Calculated properties

vacuum-separated ZrO2 (111) slab containing 5 cation planes and constructed from the non-centrosymmetric orthorhombic structure (space group Pca2_1), polar axis c, with 1 × (Cl⁻ added on the positive face and H⁺ added on the negative face) per 46 Å² cell
functional: r2SCAN+rVV10
remark: not checked against measurements
change from the bulk in the spacing between cation layers 1 and 2 (counted from the polarization's positive face): 0.1 %
change from the bulk in the spacing between cation layers 2 and 3 (counted from the polarization's positive face): -0.2 %
change from the bulk in the spacing between cation layers 3 and 4 (counted from the polarization's positive face): 0.1 %
change from the bulk in the spacing between cation layers 4 and 5 (counted from the polarization's positive face): -0.4 %

amorphous-phase HfAl2O5, reaction Hf-O + HF → Hf-F + H-O of one molecule with one Hf-O bond, mean over 3 typical bonds
functional: PBE0-D3(BJ) on r2SCAN+rVV10 geometries
remark: the same calculation in r2SCAN+rVV10 missed its lab check on reaction energies; a learned potential made the glass; the search is unsure in glasses with a metal; many such bonds gave no path
reaction energy (from the free gas and the empty glass, negative if favourable): -0.24 eV

Au2Y (I4/mmm)
functional: PBEsol + Boltzmann transport
remark: the same calculation in r2SCAN missed its lab check
phonon-limited resistivity at 373 K (along a): 13.8 μΩ cm
phonon-limited resistivity at 373 K (along c): 11.3 μΩ cm
phonon-limited resistivity at 373 K (averaged over directions): 12.9 μΩ cm

F on O's site in amorphous In-Ga-Zn oxide (In:Ga:Zn = 5:1:6), at an O site originally bonded to Zn at 2.02 Å, Zn at 2.03 Å, In at 2.17 Å, In at 2.19 Å
functional: HSE06 (relaxed in HSE06)
remark: a learned potential made the glass; not checked against measurements; one site in one model
transition level below conduction band (+1/-1): -0.62 eV

the gas-phase protolysis SiH2Cl2 + CH3OH → SiHCl2OCH3 + H2
functional: ωB97X-D3(BJ)
Si-H distance (reacting bond in the first reactant): 1.47 Å
Si-H Mayer bond order (reacting bond in the first reactant): 0.94
Hirshfeld charge on the Si in the first reactant: 0.35 e
H-O distance (reacting bond in the second reactant): 0.96 Å
H-O Mayer bond order (reacting bond in the second reactant): 0.98

gaseous InH(NEt2), name: (diethylamido)hydridoindium
functional: ωB97M-V without VV10//ωB97X-D3(BJ)
remark: not checked against measurements
mean static electronic polarizability: 15.9 Å³

gaseous RhF2, name: rhodium difluoride
functional: ωB97M-V without VV10//ωB97X-D3(BJ)
dipole moment: 0.00 D

amorphous SiO2 with 4.1×10¹⁴ OH/cm², bis(cyclopentadienyl)ruthenium adsorbed on a full inhibitor layer of acetic acid (bound by AcOH + OH* → C2H3O2* + H2O; 3.4 per nm²), less one molecule per cell,, 1.45 nm² cell
functional: transition-state theory on HSE06-D3(BJ)//r2SCAN+rVV10
remark: not checked against measurements; one patch of a glass that a learned potential made; the slab has a lower form; with estimated vibrations
Arrhenius activation energy of molecular desorption (250 °C): 0.57 eV
log10 of the rate constant of molecular desorption in s⁻¹ (150 °C): 9.4
log10 of the rate constant of molecular desorption in s⁻¹ (250 °C): 10.8
log10 of the rate constant of molecular desorption in s⁻¹ (350 °C): 11.6